| formula | method | remark | transition level above valence band (+2/-2) [eV] | transition level below conduction band (+2/-2) [eV] | transition level relative to the vacuum level (+2/-2) [eV] |
|---|---|---|---|---|---|
| Cl-site P in free-standing BiOCl single layer | rev-vdW-DF2 | such values missed their lab check | 1.92 | 0.83 | -5.74 |